Compound & Space group & System & Functional & Te–In nearest-neighbour bond length for charge +1 [Å] & off-center displacement of Te (charge state +1) [Å] \\
\hline
In$_{4}$AsP$_{3}$ & P$\bar{4}$3m & Te substitutional on P (Te$_{\mathrm{P}}$), an ordered alloy & HSE & 2.84 & 0.01 \\